DFT results

triclinic CuCsS₆ (P1̄, no. 2); r²SCAN+rVV10; ΔHf: -0.42 eV per atom
orthorhombic NiPTe (Pmn2₁, no. 31); DFT (r2SCAN); ΔHf: -0.17 eV per atom
rhombohedral Fe₃Mg₃O₈ (R3̄m, no. 166); r²SCAN+U; ΔHf: -2.18 eV per atom
orthorhombic SnIn₃Au₁₂ (Pmm2, no. 25); DFT (r2SCAN); ΔHf: -0.11 eV per atom
tetragonal TiBa₂Se₄ (I4/mmm, no. 139); r²SCAN+rVV10; ΔHf: -1.93 eV per atom
monoclinic Sn₆AuAg₃ (P2₁/c, no. 14); DFT (r2SCAN); ΔHf: 0.08 eV per atom
rhombohedral LaLi₂KCl₆ (R3, no. 146); r²SCAN+rVV10; ΔHf: -2.40 eV per atom
BaPt2Sn (Pmmn); DFT (r2SCAN); ΔHf: -0.82 eV per atom
monoclinic Y₂LaCaSb₄ (P2/m, no. 10); r²SCAN+rVV10; ΔHf: -1.30 eV per atom
rhombohedral Pd₃CaCs₂F₁₂ (R3̄m, no. 166); DFT (r2SCAN); ΔHf: -2.31 eV per atom
CoNi2 (P21/m); DFT (r2SCAN); ΔHf: 0.02 eV per atom
orthorhombic Y₃CaS₄ (Pmmm, no. 47); DFT (r2SCAN); ΔHf: -2.31 eV per atom